Simulation summary

argutite (germania), N atom occupying an O lattice site (NO), spin magnetic moments of 0 and 1 μB in charge states +3 and +2, respectively
functional: r²SCAN
remark: it has rearranged away from the named sites; one charge is never the lowest (negative U); the same atoms are lower as another defect; one charge would lose its carrier to a band
mass-weighted lattice relaxation ΔQ between the +3 and +2 charge states: 4.96 amu^½ Å
max. atomic displacement, +3/+2: 0.64 Å

α-cristobalite SiO<sub>2</sub>(101) slab bearing 4.9 single silanols (≡Si-OH) per square nanometer of surface, band of the O-H stretch of OH bonded to Ru and Si (one mode per cell) at the reacting site before the step O-Ru(EtCp)* + N2H4 → O-Ru(NHNH2)* + EtCpH (earlier: Ru(EtCp)(dmpd) binds at O-H and loses dmpd as Hdmpd; dmpd = 2,4-dimethylpentadienyl), cell area 1.6 nm²
functional: rev-vdW-DF2
remark: such values missed their lab check in r2SCAN+rVV10
ν̃_harm: 3665 cm^-1

Sc,H-codoped polar orthorhombic HfO<sub>2</sub> (Pca2₁) with Sc on 6.25% of cation sites and H on 3.12% of anion sites, fully relaxed, one Hf<sub>30</sub>Sc<sub>2</sub>O<sub>62</sub>H<sub>2</sub> special quasirandom structure (SQS), single-domain, x_1 along the long axis and x_3 along P, with P referenced to fluorite
functional: HSE06
remark: not checked against measurements
piezoelectric tensor element e33: -1.16 C/m²
piezoelectric tensor element e31: -1.74 C/m²
piezoelectric tensor element e32: -1.36 C/m²
piezoelectric tensor element e15: -0.30 C/m²
piezoelectric tensor element e24: 0.46 C/m²

amorphous Na2Si2O5, reaction Na-O + HF → Na-F + H-O of one molecule with one Na-O bond, at one 2.39 Å bond picked as typical, with the attacked Na bonded to 4 O, and the leaving O to 1 Si and 5 Na at angles of 80°, 81°, 105°, 117° and 155° to the bond
functional: r²SCAN+rVV10
remark: a learned potential made the glass; other bonds change too; the molecule falls apart with no barrier
reaction-energy zero-point correction ΔZPE (free gas and pristine glass as reference): 0.09 eV

the aqueous cleavage of the In-O bond of InCl2(H2O)-OIn(OH)2(H2O) (a cluster model of In2O3) by HCl, 3 further explicit waters, etchant at 1 mol/L, its parts already together, an alternative to the lowest path found, a path on which the metal first binds the new group
functional: LC-ωPBE-D3(BJ)/SMD//B3LYP-D4
remark: this method missed its lab check; the metal has fewer neighbors than in many solids, so may react far more easily than its film; the metal may hold too few waters; ωB97M-V's barriers on metals are below measured ones; forms with a further bridge, which can be much lower, were left out
ΔG‡ at 25 °C (maximum rise in G from the reactants or any prior minimum): 44.4 kJ/mol

cubic zirconium carbide [Fm-3m, cubic], Ag solute, chemical potentials bounded by the elemental phases or spontaneous vacancy formation, competing compounds not considered
functional: PBEsol on r²SCAN geometries
remark: the same calculation in r2SCAN missed its lab check; this route is in doubt
equilibrium activation energy Q for diffusion via Zr vacancies in the Zr-rich limit, measured from its lowest-energy site: 11.59 eV
Q (V_Zr mechanism, equilibrium, C-rich, from the most stable site): 8.69 eV

TS of the protolysis Ti(OH)F<sub>3</sub>(g) + H<sub>2</sub>O(g) → Ti(OH)<sub>2</sub>F<sub>2</sub>(g) + HF(g), on the singlet potential energy surface
functional: ωB97X-D3(BJ)
forming H–F bond length: 1.12 Å
Mayer bond index for the forming H-F bond: 0.51

polar orthorhombic (Pca21) Hf0.5Zr0.5O2 with Y on 6.25% of the cation sites and W on 3.12% of the cation sites, stress-free, one quasi-random Zr15Hf14Y2WO64 cell, single domain, axis 1 the long one and 3 along the polarization as counted from fluorite
functional: LDA
remark: not checked against measurements
elastic constant C<sub>44</sub>: 88 GPa
elastic constant C<sub>55</sub>: 93 GPa
elastic constant C<sub>66</sub>: 131 GPa

amorphous In-Ga oxide (In:Ga = 1:5), O atom (neighbours Ga at 1.82 Å (which has 4 O), Ga at 1.89 Å (4 O), Ga at 2.12 Å (5 O); 2.59 Å from the defect) at an O vacancy (charge 0; the missing O was bonded to 3 Ga; nearest metals Ga at 1.4 Å, Ga at 1.7 Å, Ga at 2.1 Å, Ga at 3.1 Å and Ga at 3.6 Å)
functional: LAK on r²SCAN geometries
remark: such values missed their lab check; a learned potential made the glass
¹⁷O quadrupolar coupling constant C_Q: 4.98 MHz
η (EFG): 0.66

the reaction NH3* → NH2* + H* on Ir(211) precovered with 1.6 (MeCp) per nm², 1.82 nm² cell
functional: r²SCAN+rVV10//rev-vdW-DF2
remark: not checked against measurements
reaction energy for separately adsorbed reactants and products: -0.80 eV

fluorine-doped c-SrTiO<sub>3</sub> (Pm-3m) (F on 2.08% of O sites, 1.0×10²¹ F atoms per cm³), periodically doped with neutral impurities, r2SCAN cell parameters from before doping, excluding SOC
functional: LAK on r²SCAN geometries
remark: the same calculation in HSE06 missed its lab check; forms that distort the whole host were lower
m*<sub>opt</sub> (undoped host, rigid bands, same electron concentration): 0.769 m0
bare plasma frequency ω<sub>p</sub> of the pristine host under rigid-band n-type doping to the same carrier density: 1.37 eV

amorphous In-Ga oxide (In:Ga = 1:1), O atom (bonded to 2 In and 1 Ga; 3.91 Å from the defect) at interstitial H (charge +1; as a hydroxyl; nearest metals Ga at 2.4 Å, Ga at 2.7 Å, In at 2.8 Å, In at 2.8 Å and In at 2.8 Å)
functional: r²SCAN
remark: not checked against measurements; a learned potential made the glass; without the cell's charged background, about 0.2 eV higher per unit of positive charge; with the core hole its sign may differ
initial-state chemical shift of the O 1s binding energy from its mean in the defect-free film: -0.33 eV
initial-state ΔBE(O 1s) vs. the same atom without the defect: 0.15 eV

Si2N2O [Cmc21], Bi on Si's site, net spin 1 μB at charge 0 and 0 μB at charge -1
functional: HSE06
remark: such values missed their lab check
0 K emission peak width (FWHM) for capture of a CBM electron by the 0 charge state: 0.47 eV
emission FWHM at 0 K for hole capture in charge state -1: 0.49 eV

corundum (aluminum oxide), Y–Zr complex (YAl–ZrAl), charge -1, spin 1, about C1 symmetry, nucleus: Al with 6 O at 1.84 to 2.02 Å, 3.55 Å from the atom with the most spin
functional: r²SCAN on HSE06 geometries
remark: the isotropic part lacks core polarization
isotropic ²⁷Al HFCC: 10.6 MHz
axial part b of the aluminum-27 hyperfine interaction (A∥ = A<sub>iso</sub> + 2b): 0.64 MHz

clean NiO(100) surface, etch step SF4(g) → F (on 1 Ni) + SF3 (on 2 Ni and 1 O), with the surface's Ni-O parted (SF4 breaking its S-F bond), 1.38 nm² surface cell
functional: RPBE//r²SCAN+rVV10
remark: not checked against measurements; no Hubbard U; the adsorbed state is a chemically bound adduct; the path starts from an adduct
adsorption energy of the unreacted molecule (negative = exothermic): 0.18 eV

cubic nickel monoaluminide [Pm-3m, cubic], K atom occupying a Ni lattice site (KNi)
functional: RPBE on r²SCAN geometries
remark: not checked against measurements; may not be converged with the cell's size
dissolution energy of K with elemental bulk K and Ni as reference states: 6.69 eV

CoCp(CO)2 adsorbed on Si(111), with one CH3 on each top Si atom, coverage 0.87 per nm², intact
functional: r²SCAN+rVV10 in VASP
remark: not checked against measurements
adsorption energy (negative if bound): -0.44 eV

wurtzite aluminum nitride [P6<sub>3</sub>mc, hexagonal], C–S complex (CN–SN), charge +1, spin 1/2, about Cs symmetry, nucleus: S with 4 Al at 2.21 to 2.30 Å, part of the defect, 2.96 Å from the atom with the most spin
functional: PBEsol on HSE06 geometries
³³S quadrupolar coupling constant C<sub>Q</sub>: -4.90 MHz
Voronoi atomic spin population ρ: 0.085 electrons

wurtzite-structure ZnO with 4.17% cation-site occupancy by cerium and 4.17% charge-compensating metal-site vacancies, fully relaxed, single Zn<sub>44</sub>Ce<sub>2</sub>O<sub>48</sub> SQS
functional: r²SCAN
remark: not checked against measurements
open-circuit longitudinal sound velocity along the c axis: 6.23 km s⁻¹

hafnon (hafnium silicate), Ni atom occupying a Hf lattice site (NiHf), charge -1, spin 3/2, about Cs symmetry, nucleus: O with 1 Si at 1.62 Å, 1 Hf at 2.10 Å and 1 Ni at 2.13 Å, 2.13 Å from the atom with the most spin, mean of 2 alike
functional: HSE06
l = 1 component of the spin population in the atom's PAW sphere: 0.141 electrons

amorphous In-Zn oxide (In:Zn = 1:2), O atom (bonded to 2 In and 2 Zn; 2.74 Å from the defect) at an O vacancy holding one H (charge -1; as H on metal; the missing O was bonded to 4 Zn; nearest metals Zn at 1.8 Å, Zn at 1.8 Å, Zn at 2.0 Å, Zn at 2.1 Å and Zn at 2.9 Å)
functional: r²SCAN
remark: such values missed their lab check; a learned potential made the glass; it may ionize in a larger cell; metals trap two of the electrons, and in HSE06 such forms are almost never as stable as charge +1
¹⁷O quadrupolar coupling constant C_Q: 1.11 MHz
η (EFG): 0.84

one Si atom on free-standing monolayer 1H-WSe2 with two Se vacancies, one in each face and as close as they can be
functional: r²SCAN+rVV10
remark: r2SCAN+rVV10 missed the one such barrier measured; bonds of the sheet break open
energy at the translocation transition state referenced to the gas-phase atom: -2.44 eV
relative energy of the penetration transition state, pristine-sheet adatom reference: -1.23 eV

4H-SiC [P63mc], C on Si's site next to P on Si's site, 4H polytype, charge 0, spin 1/2, on the quasi-cubic site of Si and the quasi-cubic site of Si, about C1 symmetry, nucleus: C with 1 P at 1.71 Å and 2 Si at 1.82 to 1.83 Å, 2.64 Å from the atom with the most spin
functional: PBEsol on HSE06 geometries
remark: this charge is never the stable one
¹³C isotropic hyperfine parameter a<sub>iso</sub>: 43.4 MHz
b(¹³C) (where A∥ = a + 2b): 3.73 MHz
Voronoi atomic spin population ρ: 0.046 electrons

reaction RhCp(CO)2* + O* → Rh(CO)2* + cyclo[CH(O)CHCHCHCH]* on Rh(211)
functional: r²SCAN+rVV10//rev-vdW-DF2
remark: the same calculation in rev-vdW-DF2 missed its lab check; a bond is so stretched that an adsorbate may be little more than its pieces; the barrier may be far too high, as the path may not begin at the reactant's lowest pose; the slab's lower magnetic state isn't used
barrier height from the separately adsorbed reactants: 1.96 eV

gas-phase abstraction step Ni(TMEDA)Cl<sub>2</sub> + OH → Ni(CH<sub>3</sub>N(CH<sub>2</sub>)CH<sub>2</sub>CH<sub>2</sub>N(CH<sub>3</sub>)CH<sub>3</sub>)Cl<sub>2</sub> + H<sub>2</sub>O, tmeda: tetramethylethylenediamine
functional: transition-state theory with Eckart tunneling on PW6B95-D3(BJ)//ωB97X-D3(BJ) (ωB97X-V for some structures)
remark: not checked against measurements; spin-contaminated
common logarithm of the high-pressure limiting rate coefficient in cm³ molecule⁻¹ s⁻¹ at 100 °C: -15.3
common logarithm of the high-pressure limiting rate coefficient in cm³ molecule⁻¹ s⁻¹ at 200 °C: -15.2
common logarithm of the high-pressure limiting rate coefficient in cm³ molecule⁻¹ s⁻¹ at 300 °C: -15.0
common logarithm of the high-pressure limiting rate coefficient in cm³ molecule⁻¹ s⁻¹ at 400 °C: -14.8

organosilicate glass (SiCOH) with CH3/Si = 1/3 (Si<sub>30</sub>C<sub>10</sub>O<sub>55</sub>H<sub>30</sub> model), reaction Si-CH3 + HBr → Si-Br + CH4 of one molecule with one Si-CH3 bond, reactant complex at a single typical site: bond length 1.83 Å, Si under attack with 3 O and 1 C neighbors, departing C with 3 H and 1 Si neighbors at 109°, 111° and 112° to the bond
functional: r²SCAN+rVV10
remark: the glass is a bond-switching model
Si–C distance (attacked atom to leaving atom): 1.83 Å
Si–Br_mol distance at the attacked Si: 4.64 Å
Br(molecule)–H(transferred) distance: 1.43 Å
distance between the leaving C and the transferred H: 4.02 Å

amorphous Ga-Zn mixed oxide with a molar Ga-to-Zn ratio of 5:1, O atom (bonded to 3 Ga at 1.85 to 2.02 Å), defect-free, melt-quenched sample 3
functional: r²SCAN
remark: such values missed their lab check; a learned potential made the glass
¹⁷O quadrupolar coupling constant C_Q: 4.89 MHz
η (EFG): 0.51

transition state 3 in the aqueous-phase Si–O scission of the SiO<sub>2</sub> model cluster SiF<sub>3</sub>-OSiF<sub>3</sub> by H<sub>3</sub>PO<sub>4</sub>, 3 further explicit waters, etchant at 1 mol/L, associative path; at this point: Si-O breaks and 2 H transfers
functional: ωB97M-V/SMD//B3LYP-D4
WBI of the Si–O bond to the leaving group: 0.05
charge of the central Si in Knizia's intrinsic atomic orbital scheme: 2.03 e
leaving-oxygen IAO charge: -0.92 e

β-Si3N4(0001) with 6.0 NH2 and 6.0 NH per nm², etch step (*N)2(*NH)Ti(NH2) + HF(g) + H2O(g) → (*N)2(*NH)TiF + H2O(g) + NH3(g) (HF replacing NH2, with H2O as the proton's relay; Ti in place of the reacting Si atom), 1.50 nm² cell
functional: transition-state theory on r²SCAN+rVV10
remark: this method missed its lab check on barriers; a higher saddle may lie on the way; a proton is already shared or passed in the adsorbed state
base-10 logarithm of the first-order rate constant in s⁻¹ for reaction of the adsorbed reactant at 25 °C: 5.8
base-10 logarithm of the first-order rate constant in s⁻¹ for reaction of the adsorbed reactant at 250 °C: 8.7
base-10 logarithm of the first-order rate constant in s⁻¹ for reaction of the adsorbed reactant at 600 °C: 10.3

tetragonal SrTiO3 [I4/mcm], Os on Ti's site, net spin 2 μB at charge +2 and 3 μB at charge +1
functional: HISS
remark: depends on the cell's size; may include a distortion of the host itself; such barriers missed their lab check, and real ones can be far lower
height of the crossing point above the initial-state minimum in the configuration coordinate diagram, electron capture at q = +2: 0.63 eV
Marcus-theory energy barrier to electron capture, initial charge +2: 0.64 eV
nonradiative hole capture barrier in the Marcus approximation, charge state +1 before capture: 0.05 eV

Y/F co-doped BaZrO<sub>3</sub> perovskite (1 Y replacing Zr and 1 F replacing O per 8 f.u.), lowest-energy config. found, stress = 0, SG Cm, pseudocubic a ≤ b ≤ c
functional: PBEsol
remark: the same calculation in r2SCAN+rVV10 missed its lab check; the cell is polar, so this may be a frozen ferroelectric's response
ω<sub>soft</sub> (E ∥ a): 103 cm^-1
polar soft-mode frequency ω<sub>SM</sub> along b: 102 cm^-1
c-axis soft-mode frequency: 102 cm^-1
a-axis soft-mode contribution normalized to the a-axis ionic dielectric constant: 0.39
soft-mode fraction of the ionic dielectric constant along b: 0.16
fraction of the c-axis ionic permittivity due to the soft mode: 0.16

2H-tungsten diselenide, N–vacancy complex (NSe–VSe), 2H polytype, at the measured lattice, charge 0, C1 but nearly C3v symmetry, local vibrational mode: the 3rd highest of 3
functional: PBEsol
ν<sub>harm</sub>: 456 cm^-1